First-principles data

We ran PET-OMat-S+D3(BJ) (machine-learned potential) on trigonal ScSnTe3 (P-31m, no. 162) and found that its heat of formation is -0.6 eV per atom. When trigonal ordered K0.5Na0.5AgTe (P-3m1, no. 164) is calculated with DFT-LDA (remark: doubtful: it includes the strain energy of another functional's geometry), the heat of formation is -0.5 eV per atom. We ran SCAN on orthorhombic Au4CuGa (Cmmm, no. 65) (remark: doubtful: it includes the strain energy of another functional's geometry) and found that its heat of formation is -0.1 eV per atom. When MgCd2Hg2Te5 (Imm2) is calculated with r2SCAN+rVV10 (remark: doubtful: it includes the strain energy of another functional's geometry), the heat of formation is -0.5 eV per atom. We ran HSE06 hybrid DFT on rhombohedral TaNbCN (R3m, no. 160) and found that its heat of formation is -0.9 eV per atom. We ran TM on rhombohedral WVTe4 (R3m, no. 160) (remark: doubtful: it includes the strain energy of another functional's geometry) and found that its heat of formation is -0.3 eV per atom. We ran HSE06 hybrid DFT on tetragonal RhPt2Pd (P4/mmm, no. 123) and found that its heat of formation is 0.0 eV per atom. When orthorhombic ordered Si0.375Ge0.625 (Pmm2, no. 25) is calculated with SCAN (remark: doubtful: it includes the strain energy of another functional's geometry), the heat of formation is 0.0 eV per atom. When rhombohedral ordered Zr0.25Ti0.75S2 (R-3m, no. 166) is calculated with vdW-DF2, the heat of formation is -1.5 eV per atom. When tetragonal RbTl2NbSe4 (I-42m, no. 121) is calculated with TPSS, the heat of formation is -0.8 eV per atom. We ran PET-OMAD-S (machine-learned potential) on orthorhombic ordered Nb0.5Ta0.5Mo2 (Cmm2, no. 35) and found that its heat of formation is -0.1 eV per atom. We ran rVV10 on monoclinic W2MoS5Se (Cm, no. 8) and found that its heat of formation is -0.9 eV per atom. We ran HSE06 hybrid DFT on Cu2CdSiTe2S2 (Fmm2) and found that its heat of formation is -0.4 eV per atom. We ran HSE06 hybrid DFT on tetragonal ScTiPd4Al2 (P4/mmm, no. 123) and found that its heat of formation is -1.0 eV per atom. When monoclinic ordered FeAl1.5Ga0.5 (C2, no. 5) is calculated with DFT (PBEsol), the heat of formation is -0.3 eV per atom. When tetragonal InGaAlBN4 (I-4, no. 82) is calculated with optB88-vdW (remark: doubtful: it includes the strain energy of another functional's geometry), the heat of formation is -0.8 eV per atom. When orthorhombic BaAu2SiTe4 (I222, no. 23) is calculated with HSE06 hybrid DFT, the heat of formation is -0.6 eV per atom. We ran r2SCAN meta-GGA on monoclinic ordered Mg0.25Hg0.25Cd0.5Te (Cm, no. 8) and found that its heat of formation is -0.6 eV per atom. When cubic CdZrCu4 (F-43m, no. 216) is calculated with WC, the heat of formation is -0.2 eV per atom. We ran r2SCAN meta-GGA on tetragonal Na2CdPbO4 (I-42m, no. 121) and found that its heat of formation is -1.3 eV per atom. We ran BEEF-vdW on Al2SeSH2 (P1) and found that its heat of formation is -0.6 eV per atom. We ran MACE-MPA-0 (machine-learned potential) on orthorhombic PtIrNi2Al4 (Pmm2, no. 25) and found that its heat of formation is -0.8 eV per atom. When rhombohedral HgGeF6 (R-3, no. 148) is calculated with SCAN+rVV10, the heat of formation is -2.3 eV per atom. We ran HSE06 hybrid DFT on tetragonal TaPO5 (P4/nmm, no. 129) and found that its heat of formation is -2.7 eV per atom.